[r2SCANh] Mo8Cu15TlO32 in C2: formation energy = -1.38 eV/atom
[r2SCAN+U] spinel zinc ferrite: formation energy = -1.71 eV/atom [lab value: formation enthalpy = -1179 kJ/mol (298 K)]
[r2SCAN] TiTa2N in P4/nmm: formation energy = -0.88 eV/atom
[r2SCAN] Cu4HfYCaGe4 in Imm2: formation energy = -0.54 eV/atom
[HSE06+D3] Ga2MgTe2S2 in R-3m: formation energy = -0.86 eV/atom
[optB86b-vdW] palladium selenite (PdSeO3) in P21/m: formation energy = -0.68 eV/atom
[r2SCAN+U] Al7W8ReO32 in P1: formation energy = -2.55 eV/atom
[r2SCAN] MgCu2SiTe2S2 in C2: formation energy = -0.55 eV/atom
[r2SCAN] TaGdNaKO5 in P4/nmm: formation energy = -2.97 eV/atom
[r2SCAN] Ga3Mg5Ba in Cmcm: formation energy = -0.26 eV/atom
[HSE06] AlSiS in R-3m: formation energy = -0.67 eV/atom
[r2SCAN+rVV10] H6O2HfF6 in P-3m1: formation energy = -2.25 eV/atom
[r2SCAN] AlY4Se3 in Pm-3m: formation energy = -1.64 eV/atom
[r2SCAN] AgPb16Zr12Ti3O48 in P1: formation energy = -2.52 eV/atom
[PBEsol] Hg15MgCu32O64 in I-4: formation energy = -0.52 eV/atom
[r2SCAN] SrCoGe2O6 in C2/c: formation energy = -2.04 eV/atom
[HSE06] Al2ZnGeN4 in Pmn21: formation energy = -0.89 eV/atom
[r2SCAN+rVV10] TaAgCs2S4 in Fddd: formation energy = -1.25 eV/atom
[PBEsol] In3Zr7N2 in Cmmm: formation energy = -0.88 eV/atom
[r2SCAN] Zn15Y2Li2 in R-3m: formation energy = -0.30 eV/atom
[r2SCAN] GaTi3C in Cmcm: formation energy = -0.76 eV/atom
[r2SCAN] Hg9Mg2Ba in I41/amd: formation energy = -0.24 eV/atom
[r2SCAN] SnHgSe in C2/m: formation energy = -0.27 eV/atom
[r2SCAN+rVV10] Nd7Se8 in Fm-3m: formation energy = -2.17 eV/atom